Simulation summary

an As vacancy near the interface of Al2O3 on As-terminated In0.5Ga0.5As(001), 1.1 Å into the In0.5Ga0.5As from interface 1, the upper As-terminated (001) face of In0.5Ga0.5As against Al2O3, at a site bonded to 1 Al + 1 Ga + 1 In by HSE06 hybrid DFT (remark: one site in one model; one charge is only metastable; a charge may be bound only by the small cell; this method missed its lab check) → defect transition level above the valence band of In0.5Ga0.5As for charge -1 → 0, without lattice relaxation after the transition 0.98 eV, reorganisation energy released in charge state 0 after vertical charge transition from -1 0.08 eV, mass-weighted structural difference between the equilibrium geometries in charge states 0 and -1 3.5 amu^½ Å